Computed values

| compound | symmetry | case | functional | remark | result |
|---|---|---|---|---|---|
| Zr<sub>4</sub>InB<sub>2</sub>Se | P-6m2, No. 187 | - | PBEsol | doubtful | electron-phonon coupling constant λ 0.595 |
| Ba4Cu | Pm-3m | on the lattice of Ba4Pt | PBEsol | doubtful | electron-phonon coupling constant λ 0.328; electrons' mean free path at 300 K 4.044 nm |
| PtGe<sub>2</sub> | Fm-3m, No. 225 | - | r2SCAN | doubtful: two programs disagree under PBEsol | electron-phonon coupling constant λ 0.694 |
| ZrNbV<sub>2</sub>N<sub>4</sub> | Pmm2, No. 25 | - | r2SCAN | - | electron-phonon coupling constant λ 0.515; electrons' mean free path at 300 K 3.237 nm |
| ordered Hf<sub>0.5</sub>Zr<sub>0.5</sub>WSi<sub>2</sub> | Pm, No. 6 | - | PBEsol | doubtful | electron-phonon coupling constant λ 0.167; electrons' mean free path at 300 K 10.83 nm |
| ZrTaIr<sub>2</sub> | Pm, No. 6 | - | r2SCAN | - | electron-phonon coupling constant λ 0.512; electrons' mean free path at 300 K 6.356 nm |
| Nb4CN | C2/m | - | r2SCAN | - | electron-phonon coupling constant λ 0.485; electrons' mean free path at 300 K 5.949 nm |
| half-Heusler MgPtSb | - | - | r2SCAN | - | electron-phonon coupling constant λ 0.400; electrons' mean free path at 300 K 10.37 nm |
| Sr<sub>2</sub>GaSi | Amm2, No. 38 | - | r2SCAN | doubtful | electron-phonon coupling constant λ 0.269; electrons' mean free path at 300 K 5.680 nm |
| Rh<sub>2</sub>CuSi | Fm-3m, No. 225 | - | r2SCAN | - | electron-phonon coupling constant λ 0.145; electrons' mean free path at 300 K 24.01 nm |
| LiPdAl<sub>2</sub> | Fm-3m, No. 225 | - | r2SCAN | - | electron-phonon coupling constant λ 0.283; electrons' mean free path at 300 K 19.86 nm |
| WNbCN | Pmma, No. 51 | with the lattice vectors of TaNbCN | r2SCAN | - | electron-phonon coupling constant λ 0.307; electrons' mean free path at 300 K 9.159 nm |